Simulation summary

1. Sc8SnSi7O28 (space group Cm): r2SCAN0 volume 11.7 Å3/atom